According to MACE-MPA-0 (machine-learned potential), W2MoO9 in #65 (+3% biaxial strain parallel to (100)) has a strain-induced change in total energy of 34.37 meV atom⁻¹ and an average in-plane stress (tensile positive) of 11.08 GPa.
At the LDA level, ordered Ga0.5Al0.5Sb in #156 (under uniaxial strain of +1.5% in the [1-100] direction) shows a ⟨ε⊥⟩ of -0.353 %.